Simulation summary

Crystal, Symmetry, System, Method, Remark, Defect formation energy [eV]
ClGe2PZr2, P4mm, "point defect Cl_Ge^×, 24-atom cell, μi = μi(pure element)", PET-MAD-S 1.6 (machine-learned potential), -, 1.03
Cd2HgS2Se, P3m1, "point defect Se_Hg^×, biaxial ε∥ = +1.6%, (0001) plane in the ordered lattice's basis, cell size 24 atoms, μi at pure-element values", r²SCAN, doubtful: it includes the strain energy of another functional's geometry, 1.88